Computed values

| Formula | System | Method | Remark | Isotropic hyperfine coupling constant of ¹⁷⁷Hf [MHz] | Axial part (A∥ − A_iso)/2 of the ¹⁷⁷Hf hyperfine tensor [MHz] |
|---|---|---|---|---|---|
| monoclinic HfO2 | Ba–W defect pair (Ba_{Hf}–W_{Hf}), charge +1, spin 1/2, about C1 symmetry, nucleus: Hf with 7 O at 2.00 to 2.79 Å, 2.79 Å from the atom with the most spin | r²SCAN on HSE06 geometries | a lower, rearranged state exists; the isotropic part lacks core polarization | -13.7 | 0.29 |